Computed values

When HfNbMnFe (space group F-43m) is calculated with HSE06 hybrid DFT, the density of states N(E) averaged over approximately EF ± 0.2 eV is 0.240 states/eV per atom and the mean Fermi velocity ⟨vF⟩ is 4.427 10⁵ m/s.

We ran BEEF-vdW on Ba2HfTaO6 (space group P4/mmm) (+2% biaxial strain in the (110) plane, other dimensions held) and found that its density of states N(E) averaged over approximately EF ± 0.2 eV is 0.276 states/eV per atom, its strain-induced change in total energy is 12.81 meV per atom and its average in-plane stress (tensile positive) is 7.026 GPa.

We ran HSEsol on K2ZrTaO6 (space group Fm-3m, cubic) and found that its density of states N(E) averaged over approximately EF ± 0.2 eV is 0.426 states/eV per atom, its Voigt–Reuss–Hill shear modulus is 102.0 GPa, its E_VRH is 257.7 GPa, its elastic stiffness constant C11 is 399.2 GPa, its elastic stiffness constant C12 is 72.60 GPa and its elastic stiffness constant C44 is 73.69 GPa.

When Si2HfVN4 (space group R3m, rhombohedral) is calculated with v2-sregTM, the density of states N(E) averaged over approximately EF ± 0.2 eV is 0.375 states/eV per atom, the spin polarisation in the vicinity of the Fermi level is 8.02 % and the highest spin magnetic moment among all atomic sites is 1.064 μ_B.